When monoclinic In₂Zn₅Te₄Se₄ (C2) is calculated with DFT-r2SCAN, the atomic volume is 28.0 Å³/atom.
We ran rev-vdW-DF2 on hexagonal AlZrHf (P6₃/mmc) and found that its heat of formation is -0.32 eV per atom.
When an ultrathin sheet of rhombohedral PdPt₃S₈ (R3̄m) (1 layer) is calculated with rev-vdW-DF2, the energy of cleavage is 0.31 J/m².
We ran DFT-r2SCAN on the (100) surface of Hf2PdGe2 (P4/mbm) (9.8 Å film) and found that its mean distance to the closest neighbouring atom is 2.608 Å, its separation of the film's two opposite outermost atomic planes is 8.795 Å and its shortest interatomic distance d_min is 2.484 Å.
When In3Al2P3As2 (Imm2) is calculated with DFT-HSE06, the atomic volume is 24.4 Å³/atom.
When the (001) surface plane of tetragonal Sn₆Ni₄Ca (I4̄2m) (14.0 Å film) is calculated with DFT-r2SCAN, the density of states within about 0.2 eV of the Fermi energy is 0.439 states/eV per atom.
When the (110) surface of In2SbTe (P4/mmm) (9.1 Å film) is calculated with MS-B86bl (remark: doubtful: it includes the strain energy of another functional's geometry), the surface energy γ is 0.23 J/m².
When neutral Te on the Sc site (TeSc) in rhombohedral Sc₂SbTe (R3̄m) (28-atom cell, from the pure elements) is calculated with PET-OMAD-S (machine-learned potential), the defect formation enthalpy ΔHf is 3.66 eV.
When C substituting for N (CN) (next to 1 Hf and 5 Zr) in tetragonal Zr₂Hf₃N₅ (I4/mmm) (1 in 25) is calculated with DFT-PBEsol, the density of states within about 0.4 eV of the Fermi energy is 0.317 states/eV per atom.
When orthorhombic Hg₃CdS₂SeTe (Amm2) is calculated with PET-OMat-S (machine-learned potential), the bulk modulus B0 is 42 GPa.
We ran DFT-r2SCAN on monoclinic Zn₂Cd₃Te₃Se₂ (Cm) and found that its bulk modulus B0 is 48 GPa.
We ran MS-B86bl on P substituting for Sb (PSb) in monoclinic SbTe₅ (P2/m) (1 in 4) (remark: doubtful: the cells may differ in a second way, such as a distortion that only some of them made, so their differences needn't come from the stated change) and found that its density of states within about 0.4 eV of the Fermi energy is 0.352 states/eV per atom.
When a neutral N interstitial defect (Nᵢ) in trigonal CaSrSi (P31m) (27-atom cell, from the pure elements) is calculated with DFT (LDA) (remark: doubtful: it includes the strain energy of another functional's geometry), the defect formation enthalpy ΔHf is -1.91 eV.
We ran DFT-PBEsol on the (010) surface plane of monoclinic Sn₂Au₃Pd₄ (C2/m) (8.3 Å film) and found that its surface energy γ is 1.25 J/m².
We ran HSE12s on the (110) surface plane of cubic Na₂KP (Fm3̄m) (10.1 Å film) (remark: doubtful: it includes the strain energy of another functional's geometry) and found that its surface energy γ is 0.35 J/m².
We ran DFT-PBEsol on Ti2MnRh2AuAlGa (I212121) and found that its heat of formation is -0.66 eV per atom.
When the (101̄1) surface plane of rhombohedral Al₄Pt₂Ru (R3̄m) (10.8 Å film) is calculated with DFT (LDA) (remark: doubtful: it includes the strain energy of another functional's geometry), the surface energy γ is 2.03 J/m².
When Au substituting for Cu (AuCu) in delafossite CuYO₂ (R3̄m) (1 in 7) is calculated with vdW-DF3-opt1, the calculated width of the largest electronic gap close to EF is 2.688 eV and the calculated HOMO-LUMO energy gap ΔEHL is 2.688 eV. Measurements on undoped CuYO2 (phase not stated) find an optical gap of 3.5 eV.
When the (010) surface plane of orthorhombic Ga₂Ba₃Ge₂ (Immm) (10.0 Å film) is calculated with DFT-r2SCAN, the mean distance to the closest neighbouring atom is 2.888 Å, the separation of the film's two opposite outermost atomic planes is 8.463 Å and the shortest interatomic distance d_min is 2.523 Å.
We ran HSE12 on the (100) surface plane of orthorhombic Sc₂Se (Pnma) (10.8 Å film) and found that its vacuum work function is 3.44 eV.
When Al4In2N5As (P1) is calculated with MACE-MPA-0 (machine-learned potential), the modulus of rigidity (Hill average) is 65.69 GPa, the Hill-averaged Young's modulus is 170.7 GPa, the max. Γ phonon freq. (computed cell) is 710.5 cm-1, the mixing energy relative to In₆N₅As and Al₆N₅As in the P31m structure is 4.453 meV/atom, the ν (Hill average) is 0.299 and the Vickers hardness (empirical model) is 9.920 GPa.
When the (001) surface plane of orthorhombic In₄IrCa (Pmma) (22.3 Å film) is calculated with DFT-PBEsol, the density of states within about 0.2 eV of the Fermi energy is 0.399 states/eV per atom.
When the (112̄0) surface plane of rhombohedral Zn₄HgTe₅ (R3m) (4.4 Å film) is calculated with DFT-r2SCAN, the mean distance to the closest neighbouring atom is 2.591 Å, the separation of the film's two opposite outermost atomic planes is 3.057 Å and the shortest interatomic distance d_min is 2.566 Å.
When As substituting for Te (AsTe) in tetragonal NaRb₅O₂Te (P4/mmm) (1 in 4) is calculated with DFT-r2SCAN, the total spin magnetic moment of the cell is 1 μ_B.
We ran PBEsol+D3(BJ) on the (101) surface plane of tetragonal BiSn₂Ga₂ (I4/mmm) (11.2 Å film) and found that its vacuum work function is 4.24 eV.
We ran r2SCAN+D4 on the (001) surface of Ca2BN2F (Pnma) (14.9 Å film) and found that its EA is 1.77 eV.
We ran DFT-PBEsol on Nb substituting for Pd (NbPd) in kotulskite (palladium monotelluride) (P6₃/mmc) (1 in 16) and found that its density of states within about 0.4 eV of the Fermi energy is 0.567 states/eV per atom.
We ran MACE-MPA-0 (machine-learned potential) on tetragonal Pd₂Ti₃ (P4/mmm) (remark: without LO-TO splitting) and found that its ω_max(Γ) is 256 cm-1.
When tetragonal AlCo₅NbTi (P4/mmm) is calculated with DFT-PBEsol, the density of states within about 0.4 eV of the Fermi energy is 0.618 states/eV per atom, the electron spin polarization in an energy window around EF is -20.19 % and the maximum local spin moment is 0.493 μ_B.
When the (100) surface plane of orthorhombic SnAu₂Ba₂ (Immm) (4.8 Å film) is calculated with DFT-r2SCAN, the surface energy γ is 0.54 J/m².
We ran DFT-r2SCAN on neutral Zr on the Nb site (ZrNb) in hexagonal NbTiZr₂N₄ (P6̄m2) (72-atom cell, from the pure elements) and found that its defect formation enthalpy ΔHf is -1.19 eV.
We ran DFT-HSE06 on a neutral Ba vacancy (VBa) in tetragonal CoFeBaP₂ (I4̄m2) (25-atom cell) and found that its density of states within about 0.4 eV of the Fermi energy is 0.212 states/eV per atom.